With PBEsol+D3(BJ)+U, we obtain for a Zn_Ga center in In3GaSe4 (P3m1) (on 1 of 4 sublattice sites) (remark: doubtful) a total spin magnetic moment of the cell of 0.492 μ_B and a maximum local spin moment of 0.030 μ_B.
Calculations on a Sr_Ce center in CeLaH4 (R-3m) (doped with 14.3% strontium) with PBEsol yield a total spin magnetic moment of the cell of 5.33 μ_B and a maximum local spin moment of 0.749 μ_B.
Calculations on a Bi_S center in S (P3121) (on 1 of 27 sublattice sites) with PBE yield a total spin magnetic moment of the cell of 1 μ_B and a maximum local spin moment of 0.382 μ_B.
With rev-vdW-DF2, we obtain for a Ta_W center (next to 6 Te) in WSeTe (P-6m2) (doped with 25% tantalum) (remark: doubtful: the moment doesn't fit the electron count, so bands are partly filled on this k-mesh) a total spin magnetic moment of the cell of 0.755 μ_B and a maximum local spin moment of 0.263 μ_B.
Calculations on a neutral Va_W center in WMoO6 (P4mm) (supercell size: 32 atoms) with PBE (remark: doubtful) yield a total spin magnetic moment of the cell of 3.984 μ_B and a maximum local spin moment of 1.745 μ_B.
With LDA, we obtain for a Cl_O center (next to 1 Mg and 3 Zn) in Mg2CdZnO4 (P3m1) (doped with 25% chlorine) (remark: doubtful) a total spin magnetic moment of the cell of 0.128 μ_B and a maximum local spin moment of 0.054 μ_B.
Calculations on a neutral Va_In center (site 2 of 2) in ZnIn2Te4 (I-4) (supercell size: 35 atoms) with r²SCAN yield a total spin magnetic moment of the cell of 1 μ_B and a maximum local spin moment of 0.204 μ_B.
Calculations on a neutral Zn vacancy (site 1 of 2) in Mg2Zn3O5 (Imm2) (30-atom cell) with PBEsol yield a total spin magnetic moment of the cell of 2 μ_B and a maximum local spin moment of 0.278 μ_B.
With PBE+D3(BJ), we obtain for an Al_Sn center (site 2 of 2) in MgCdSn2O6 (R3) (doped with 25% aluminum) a total spin magnetic moment of the cell of 1 μ_B and a maximum local spin moment of 0.079 μ_B.
Calculations on B substituting for Si (site 2 of 2) in GeSi5N8 (I-4) (1 in 10) with PBE yield a total spin magnetic moment of the cell of 1 μ_B and a maximum local spin moment of 0.069 μ_B.
With LAK, we obtain for a neutral Na_Y center in NaYS2 (R-3m) (supercell size: 28 atoms) (remark: doubtful: the moment doesn't fit the electron count, so bands are partly filled on this k-mesh) a total spin magnetic moment of the cell of 1.63 μ_B and a maximum local spin moment of 0.121 μ_B.
Calculations on a N_O center in anatase-type ZrO2 (I41/amd) (on 1 of 20 sublattice sites) with r²SCAN+rVV10 yield a total spin magnetic moment of the cell of 1 μ_B and a maximum local spin moment of 0.642 μ_B.